DFT results

rev-vdW-DF2 gives Mo3WO12 (Cm) (+1% biaxial strain in the (001) plane) (remark: doubtful) a harmonic average of the effective mass of holes over crystal directions of 1.798 m₀.
vdW-DF-C09 predicts that H₆NiO₃F₃ (R3m, rhombohedral) has an electronic density of states near the Fermi level (within about 0.4 eV) of 0.197 states/eV per atom, a spin polarisation of the electronic states near the Fermi level of 97.66 % and a maximum atom-resolved spin moment of 0.782 μB.
DFT (r2SCAN) gives Mn2IrCo2CuAl2 (P-4m2) (P-4m2 order with 67% unlike pairs) (remark: doubtful: it includes the strain energy of another functional's geometry) a total energy with respect to the P4̄m2 configuration with 100% unlike-atom pairs of 3.691 meV/atom.
PBEsol+SOC gives Ti₄FeAl₅ (P4/mmm, tetragonal) an electronic density of states near the Fermi level (within about 0.2 eV) of 0.923 states/eV per atom.
EAM (force field) predicts that CoNi₇ (P6̄m2, hexagonal) has a bulk elastic modulus of 161 GPa.
DFT (PBEsol) predicts that InSiO₃ (P3̄1m, trigonal) has a frequency of the lowest Γ-point optical mode (negative values denote imaginary frequencies) of 67.44 cm^-1, an average ε_∞ of 3.840 and a polarization-averaged long-wavelength refractive index of 1.960.
PET-OMat-S (machine-learned potential) predicts that Ag₇Cu (R3̄m, rhombohedral) (-1% biaxial strain in the (0001) plane) has a cell volume per atom of 17.0 Å^3/atom.
r2SCAN+D3(BJ) gives NbWMoSe₆ (Cm, monoclinic) (-2% biaxial strain in the (010) plane) an electronic density of states near the Fermi level (within about 0.2 eV) of 0.393 states/eV per atom, a strain-induced change in total energy of 6.672 meV/atom and a mean in-plane stress σ_∥ (positive = tensile) of -2.670 GPa.
rev-vdW-DF2 predicts that Ge2BiNbO6 (R3) has a harmonic average of the effective mass of holes over crystal directions of 0.846 m₀.
MGGAC gives Cu2ZnSiS4 (Pmn21) a computed E_g of 2.15 eV. In the lab, Cu2ZnSiS4 (Pmn21) shows a band gap of 2.94 eV (orthorhombic, wurtzite-derived).
DFT (r2SCAN) predicts that ordered Cd₀.₂₅Zn₀.₅Hg₀.₂₅Se₀.₇₅Te₀.₂₅ (Cc, monoclinic) has an electron effective mass m* of 0.07 m₀.
DFT (PBEsol) gives ordered Na₀.₅Li₀.₅TaS₂ (P3̄m1, trigonal) an electron effective mass m* of 0.50 m₀.
DFT (PBEsol) gives PbHg₃Te₄ (Amm2, orthorhombic) (Amm2 order) an a-axis length of 4.665 Å, a unit-cell edge length b of 9.618 Å, a c lattice constant of 13.36 Å, a crystallographic density D_x of 7.313 g/cm3 and a mean NN distance of 2.866 Å.
HSE06+D3 gives CSe₂ (carbon diselenide) (P4₂/mnm, tetragonal) (remark: doubtful: it relaxed to a cell whose proportions differ from the given one's by over 8%) an electron effective mass m* of 1.22 m₀.
HSE03 predicts that CeSn (Pm3̄m, cubic) (remark: doubtful: the cells may be in different spin or electronic states, so their differences needn't come from the stated change) has an energy difference ΔE with respect to the I41/amd phase of -286.0 meV/atom.
OFR2 predicts that CsRuO₃ (P2₁/c, monoclinic) (remark: not the ground state; doubtful) has a net magnetization of 0.20 μB per atom.
r2SCAN+D3(BJ) predicts that SnO (tin monoxide) (Pmn2₁, orthorhombic) (-1.5% biaxial strain in the (100) plane, other dimensions held) has a computed E_g^dir of 2.259 eV. Measurements on unstrained SnO (P4/nmm) find a smallest direct gap of 2.27 eV.
HSEsol predicts that V₂NbGa₂ (P4/mbm, tetragonal) has an electronic density of states near the Fermi level (within about 0.2 eV) of 0.338 states/eV per atom.
MACE-MPA-0 (machine-learned potential) gives ordered Mg₀.₂₅Cd₀.₂₅Hg₀.₅Te (I4̄m2, tetragonal) a formation enthalpy of -0.30 eV/atom.
DFT (r2SCAN) predicts that Mg6ZnAl (Cmmm) (Cmmm order) has a cell volume per atom of 20.1 Å^3/atom.
hybrid DFT (HSE06) predicts that Pb₃HgTe₄ (P4/mmm, tetragonal) (at 8 GPa) (remark: doubtful: the average over energy may be far from the value at the Fermi level itself, and can even change the other way) has an electronic density of states near the Fermi level (within about 0.2 eV) of 0.188 states/eV per atom.
r2SCAN+D3(BJ) gives TaW₂S₂Se₄ (P3m1, trigonal) (at 4 GPa) a volumetric strain of -6.660 %.
DFT (r2SCAN) gives Sn₆Si₃C (I4̄m2, tetragonal) (at 1 GPa) a volumetric strain of -1.554 %.
DFT (PBEsol) predicts that Y4SeTe2 (R-3m) has a bulk elastic modulus of 63 GPa.